First-principles data

δ-AlLiO₂, neutral V_O, 40-atom cell
functional: HSE
computed largest E_g near the Fermi energy: 4.819 eV
computed energy of the lowest unoccupied state relative to the highest occupied state: 4.819 eV